DFT results

PBEsol + non-self-consistent spin-orbit coupling on rescaled r²SCAN geometries run on Mo3Si (space group #223), freestanding 1.12 nm (110) film, 13 atomic layers, both faces Si-terminated, 300 K, current along [001] (remark: not checked against measurements) finished: conductance per unit width in the ballistic limit (Fermi energy shifted by -0.2 eV) = 6.81 G₀/nm, conductance per unit width in the ballistic limit (Fermi energy shifted by -0.1 eV) = 6.81 G₀/nm, conductance per unit width in the ballistic limit (Fermi energy shifted by +0.1 eV) = 9.42 G₀/nm, conductance per unit width in the ballistic limit (Fermi energy shifted by +0.2 eV) = 9.45 G₀/nm
HSE06 + one-dimensional multiphonon theory run on cubic Sc2O3 (space group Ia-3), vacancy of Sc, on the Sc site with 6 O neighbours at a mean 2.12 Å, net spin 0 μB at charge +1 and 1 μB at charge 0 (remark: the spin is unsure; may be a broken-symmetry spin state; near or past the s-wave limit, so it only shows fast capture; such values missed their lab check badly, and real capture can be far faster) finished: direct multiphonon hole capture cross-section at 300 K, charge state 0 = 1.7e-14 cm², direct multiphonon hole capture cross-section at 150 K, charge state 0 = 2.5e-14 cm², direct multiphonon hole capture cross-section at 450 K, charge state 0 = 1.3e-14 cm², nonradiative hole capture coefficient at 300 K, direct multiphonon emission, for a centre initially in charge state 0 = 7.5e-08 cm³/s, thermal activation energy of σ_p near 300 K, hole capture by the defect in charge state 0 = -0.02 eV
BEEF-vdW on rev-vdW-DF2 geometries run on wurtzite ZnO, clean (10-10) surface, ordered monolayer of the sulfonic acid C4H10O3S (R-SO3H → RSO3* + H*, R = butyl, H* on a surface anion) (remark: this kind of calculation missed its lab check) finished: packing density with the lowest energy per molecule among 2.39, 2.98 and 3.98 = 2.98 molecules/nm²
r²SCAN with half a core hole run on amorphous In-Ga mixed oxide with a molar In-to-Ga ratio of 2:1, O atom (of a hydroxyl; neighbours In at 2.20 Å (which has 6 O), In at 2.20 Å (7 O), In at 2.48 Å (6 O); H at 0.989 Å; 0.99 Å from the defect) at interstitial H (charge +1; as a hydroxyl; nearest metals In at 2.5 Å, In at 2.6 Å, Ga at 2.6 Å, In at 3.0 Å and In at 3.3 Å) (remark: such values missed their lab check; a learned potential made the glass) finished: O K-edge NEXAFS onset shift referenced to the same atom without the defect = 1.99 eV, O K-edge XAS centroid shift vs. the same atom in the defect-free structure = 1.28 eV
r²SCAN + harmonic transition-state theory run on Ni2Al3 (space group #164), F interstitial migration, in the fastest direction, within the (001) plane (remark: not checked against measurements; the barrier within one plane is at rougher settings; one saddle of the network is mostly a move of host atoms, with an assumed prefactor; one hop wasn't confirmed by a DFT saddle, so a barrier may be higher; reaching this path from the most stable site may cost more) finished: log10 diffusivity (m²/s, T = 100 °C) = -22.7, log10 diffusivity (m²/s, T = 400 °C) = -15.6, log10 diffusivity (m²/s, T = 800 °C) = -12.4, Arrhenius activation energy E_a of diffusion at 400 °C = 1.17 eV, log₁₀ of the diffusivity prefactor in m²/s at 400 °C = -6.9
RPBE ΔSCF on r²SCAN+rVV10 geometries run on bare Pd(111), C atom (in CH3; bonded to 3 H, and to Pd of the surface; one of 2 alike) of reacted GaMe3 (split into CH3Ga (on Pd) and 2 × CH3 (on Pd)), coverage 0.95 per nm² (remark: not checked against measurements; other products may be lower) finished: ΔBE(C 1s) vs. C bonded to 3 H and Ga in GaMe3(g) (adsorbate-free surface work function added) = -1.55 eV
r2SCAN run on gallium vacancy near the interface of Al2O3 with the As-terminated (001) surface of In0.5Ga0.5As, 5.4 Å into the In0.5Ga0.5As from interface 2, the lower As-terminated (001) face of In0.5Ga0.5As against Al2O3, at a site bonded to 4 As (remark: one site in one model; one charge is only metastable; the defect moves or rebonds away from this site; includes a wider rearrangement of the stack; not converged with the cell's size; the same calculation in HSE06 missed its lab check) finished: E_t − E_v (+1/0), In0.5Ga0.5As = 0.41 eV, E_t − E_v (+1/-1), In0.5Ga0.5As = 0.26 eV
ωB97X-V run on product complex of the vapor-phase ligand redistribution WH2Cl4 + SiH4 → WH3Cl3 + SiH3Cl, singlet finished: Hirshfeld charge of the first reactant fragment = -0.09 e
HSE06 ΔSCF run on monoclinic HfO2(001) film on an amorphous SiO2 substrate, O atom (bonded to 3 Si at 1.73 to 1.89 Å; 5.3 Å from the defect's centre; 2.9 Å into the amorphous SiO2 from the interface) at an O vacancy (charge +2; 3.4 Å into the amorphous SiO2 from the interface) in a stack (remark: atoms' shifts narrowly missed their lab check; one small model of the interface; atoms move off their sites) finished: XPS binding-energy shift of O 1s from the same atom's defect-free value = 2.95 eV
r²SCAN on HSE06 geometries run on monoclinic ZrO2, Pd substitutional on Zr, charge +2, spin 1, about C1 symmetry, nucleus: Pd with 6 O at 1.94 to 2.10 Å, part of the defect, 1.99 Å from the atom with the most spin (remark: transition-metal guests' couplings missed their lab check; a lower, rearranged state exists; the orbital term is left out, and may be large) finished: anisotropic hyperfine parameter b for ¹⁰⁵Pd (A∥ = a + 2b) = 3.57 MHz
r²SCAN+rVV10//rev-vdW-DF2 run on SiH3N(CH3)2(ads) → N(CH3)2(ads) + SiH3(ads) on NbSi2(10-12) (Si termination, Br precoverage 6.5 nm⁻²), 1.53 nm² cell (remark: the same calculation in rev-vdW-DF2 missed its lab check on clean surfaces' barriers; the surface itself rearranges) finished: intrinsic activation energy of the surface step, from the adsorbed reactant = 2.02 eV, transition-state energy relative to the gas-phase reactant = 1.61 eV
harmonic transition-state theory on rev-vdW-DF2 run on SiH4* → SiH3* + H* on Ir(211) with 1.6 hfac ligands per nm² preadsorbed, 1.82 nm² cell, hfac: hexafluoroacetylacetonate (remark: this method missed its lab check on clean surfaces' barriers; the saddle is mainly another motion than the bond's breaking; may be too fast, as any rise to the separated fragments isn't counted; a reactant or product has no intact minimum) finished: log10 γ (reaction probability per gas-phase collision with the surface, no blocking by the layer, 300 °C) = -2.6
r²SCAN ΔSCF on r²SCAN+rVV10 geometries run on bare monoclinic HfO2(001), surface Hf atom (bonded to 4 O, and to 2 O of the adsorbate; 0.8 Å below the adsorbate-free surface's top heavy atom) beside intact adsorbed Mo(CO)6, coverage 0.95 per nm² (remark: its lab check passed, but had no case like this; the surface is metastable, as it has a lower form; a bond of the surface opens; less sure for a transition metal in a compound) finished: ΔBE_initial(Hf 4f7/2) vs. substrate peak = 0.14 eV
RPBE//rev-vdW-DF2 run on reaction HI* → H* + I* on Al-terminated γ-TiAl(110) precovered with 7.3 I per nm², 1.37 nm² cell (remark: the surface itself rearranges; the layer rearranges into a lower form than its reference; the layer has a lower arrangement that the search missed; counts from the reactant's rearranged layer; the search may have missed a lower arrangement of the layer; may include a further rebuilding of the surface; the reactant is unbound in this method, so this means little) finished: intrinsic activation energy of the surface step, from the adsorbed reactant = 0.81 eV
HSE06 on r²SCAN geometries run on amorphous In-Ga mixed oxide with a molar In-to-Ga ratio of 1:2, In atom (bonded to 6 O; to 5 O without the defect; 3.51 Å from the defect) at interstitial H (charge -1; as H on metal; nearest metals Ga at 1.7 Å, In at 2.1 Å, Ga at 2.5 Å, Ga at 3.1 Å and Ga at 3.4 Å) (remark: such values missed their lab check, which had only other elements; a learned potential made the glass; usually not the lowest form at this charge) finished: ¹¹⁵In quadrupolar coupling constant C_Q = -156 MHz
r²SCAN on HSE06 geometries run on low quartz (SiO2), Hf–Zr complex (Hf_{Si}–Zr_{Si}), charge +1, spin 1/2, about C1 symmetry, nucleus: Si with 4 O at 1.61 Å, 4.21 Å from the atom with the most spin finished: spin density integrated over the atom's Voronoi cell = 0.000 electrons
r²SCAN on HSE06 geometries run on α-Al2O3 (space group #167), Hf–Zn complex (Hf_{Al}–Zn_{Al}), charge +1, spin 1/2, about C1 symmetry, nucleus: O with 3 Al at 1.88 to 1.99 Å and 1 Zn at 1.95 Å, with the most spin (remark: HSE06, which gave the structure, may spread the hole too far; in a test radical the isotropic part was over 25% off the all-electron value) finished: ¹⁷O isotropic hyperfine coupling constant = -42.4 MHz, axial component of the ¹⁷O hyperfine tensor, (A∥ − A_iso)/2 = -49.3 MHz
r2SCAN run on amorphous In-Ga-Zn oxide (In:Ga:Zn = 1:3:6), O atom (neighbours Zn at 1.89 Å (which has 4 O), Zn at 1.91 Å (4 O), Ga at 2.15 Å (4 O), In at 2.44 Å (4 O); 3.12 Å from the defect) at an O vacancy holding one H (charge -1; as H on metal; the missing O was bonded to 1 In, 1 Ga and 2 Zn; nearest metals Zn at 1.9 Å, Zn at 2.0 Å, Ga at 2.0 Å, In at 2.2 Å and Zn at 2.8 Å) (remark: such values missed their lab check; a learned potential made the glass; it may ionize in a larger cell; metals trap two of the electrons, and in HSE06 such forms are almost never as stable as charge +1) finished: ¹⁷O quadrupolar coupling constant C_Q = 3.19 MHz, electric field gradient asymmetry parameter = 0.49
LAK on r²SCAN geometries run on amorphous In-Zn oxide (In:Zn = 1:1), In atom (bonded to 5 O; to 6 O without the defect; 1.86 Å from the defect) at an O vacancy with one H 3.4 Å away (charge -1; as H on metal; the missing O was bonded to 3 In and 1 Zn; the metals nearest to the vacant site are Zn at 1.6 Å, In at 1.9 Å, In at 1.9 Å, In at 2.8 Å and In at 3.4 Å) (remark: such values missed their lab check, which had only other elements; a learned potential made the glass; it may ionize in a larger cell; metals trap two of the electrons, and in HSE06 such forms are almost never as stable as charge +1) finished: ¹¹⁵In quadrupolar coupling constant C_Q = -158 MHz
LAK on r²SCAN geometries run on amorphous In-Zn mixed oxide with a molar In-to-Zn ratio of 1:5, H atom (neighbours Zn at 1.71 Å (which has 3 O), Zn at 1.73 Å (3 O), Zn at 2.23 Å (3 O); nearest O at 2.60 and 2.81 Å) at an O vacancy holding one H (charge +1; as H on metal; the missing O was bonded to 4 Zn; nearest metals Zn at 1.9 Å, Zn at 2.0 Å, Zn at 2.1 Å, Zn at 2.1 Å and Zn at 3.5 Å) (remark: such values missed their lab check, which had only other elements; a learned potential made the glass) finished: NQCC C_Q for ²H = 0.047 MHz, electric field gradient asymmetry parameter = 0.52
ωB97X-D3(BJ) run on gas-phase proton-transfer reaction Ta(CH3O)5 + N2H4 → Ta(NH2NH)(CH3O)4 + CH3OH finished: entropy of activation at 298 K with respect to the free reactants (singlet channel, 1 bar standard state) = -181.1 J/(mol K), ZPVE term in the enthalpy barrier for the singlet channel with respect to infinitely separated reactants = -3.9 kJ/mol
TASK on r²SCAN geometries run on crystalline InGaZnO4 (R3m) at a substitutional Pb doping level of 3.1×10²¹/cm³ (Zn-site fraction 25%), crystal with Ga and Zn in separate layers, periodic array of neutral dopants, at the undoped r2SCAN lattice, site symmetry m, no spin-orbit coupling (remark: not checked against measurements; the host is distorted throughout the cell) finished: Pb p level centre in the conduction band, measured from the valence-band maximum = 6.52 eV, bottom of the Pb p level in the conduction band (above the valence band edge) = 6.33 eV, E_top of the Pb p conduction-band level, E − E_VBM = 6.71 eV, filling of the conduction-band Pb p level = 0.0 %, share on Pb of the Pb p level in the conduction band = 36 %
r²SCAN-D4/SMD//B3LYP-D4 with no outer waters run on aqueous conversion of [Cu(H2PO4)2(H2O)]⁻ (trigonal planar, singlet, ligand bound by 2 phosphoryl O, protonated at phosphoryl O ×4) to [Cu(H2PO4)2]⁻ (linear, singlet, ligand bound by 2 phosphoryl O, protonated at phosphoryl O ×4), balanced by liquid water; ligand, in any protonation state: phosphate (remark: not checked against measurements) finished: Gibbs energy change under standard-state conditions at 25 °C = 7.0 kJ/mol
HSE06 run on GaN, Mn–F complex (Mn_{Ga}–F_{i}), charge -1, spin 2, about Cs symmetry, nucleus: Ga with 4 N at 1.94 to 1.95 Å, 3.19 Å from the atom with the most spin, mean of 2 alike (remark: the isotropic part lacks core polarization) finished: isotropic hyperfine parameter a(⁶⁹Ga) = 16.4 MHz, anisotropic part (A∥ − a_iso)/2 of the ⁶⁹Ga hyperfine interaction = 1.04 MHz